DFT results

BaPdSb2 (Cmcm) / PET-MAD-S 1.6 (machine-learned potential) / volume: 28 Å³ per atom
HfSeH2 (Pmn2_1, no. 31) / AM05 (remark: doubtful: it includes the strain energy of another functional's geometry) / formation energy: -0.8 eV per atom
Nb5Ag (Cmmm), +3% uniaxial strain along [100] / HSE06 / volume: 18 Å³ per atom
S (P3_221, no. 154) / r2SCAN+D3(BJ) / lowest optical phonon at the zone centre (negative if imaginary): 22.62 cm⁻¹